First-principles data

When a surface O atom (bonded to H and Si, and to Hf of the adsorbate; donating an H bond to O; 0.1 Å below the adsorbate-free surface's top heavy atom) beside the adsorbed product of the step O-H* + HfI4 → O-HfI3* + HI on α-cristobalite SiO2(101) with 4.9 single silanols per nm² (coverage 0.61 per nm²) is calculated with PBEsol ΔSCF on r²SCAN+rVV10 geometries (remark: its lab check passed, but had no case like this; the product may have lower forms), the O 1s core-electron binding energy (CEBE) from the adsorbate-free substrate's vacuum level on a scale anchored to one measured line is 539.04 eV and the oxygen 1s core-electron binding energy shift (ΔCEBE) from the same level in the substrate is 1.09 eV.
When an O atom (bonded to O and Al of the surface) of adsorbed atomic O on bare α-Al2O3(0001) (coverage 0.73 per nm²) is calculated with PBEsol ΔSCF on r²SCAN+rVV10 geometries (remark: less sure, as electrons probably drifted into a level that the hole pulls down), the O 1s core-electron binding energy (CEBE) from the adsorbate-free substrate's vacuum level on a scale anchored to one measured line is 536.45 eV and the oxygen 1s core-electron binding energy shift (ΔCEBE) from the same level in the substrate is 0.99 eV.
We ran RPBE ΔSCF on r²SCAN+rVV10 geometries on an O atom (bonded to C, and to 2 Ru of the surface) of intact adsorbed butanal on adsorbate-free Ru (0001) facet (coverage 0.99 per nm²) (remark: its lab check passed, but had no case like this) and found that its O 1s binding energy (referenced to the Fermi level, calibrated to one measured line) is 530.91 eV.
When an O atom (bonded to Mo, and to Hf of the surface) of intact adsorbed MoO2Cl2 on fluorinated monoclinic HfO2(-111) surface (18.3 F/nm²) (coverage 0.76 per nm²) is calculated with PBEsol ΔSCF on r²SCAN+rVV10 geometries (remark: its lab check passed, but had no case like this; the surface is metastable, as it has a lower form; a bond of the surface opens), the O 1s core-electron binding energy (CEBE) from the adsorbate-free substrate's vacuum level on a scale anchored to one measured line is 538.19 eV and the oxygen 1s core-electron binding energy shift (ΔCEBE) from the same level in the substrate is 0.36 eV.
When a surface O atom (bonded to Ir, and to C and Al of the adsorbate; 0.9 Å above the adsorbate-free surface's top heavy atom) beside reacted AlEt3 (split into C4H10Al (on Ir and O) and C2H5 (on O)) on Ir(111) with a quarter monolayer of O adsorbed at fcc hollows in a (2×2) pattern (coverage 0.98 per nm²) is calculated with RPBE ΔSCF on r²SCAN+rVV10 geometries (remark: its lab check passed, but had no case like this; other products may be lower), the O 1s binding energy (referenced to the Fermi level, calibrated to one measured line) is 531.08 eV.